Computed values

LaIrSbO in P4/nmm; HSEsol+SOC; electronic density of states near the Fermi level (within about 0.2 eV): 0.274 states/eV per atom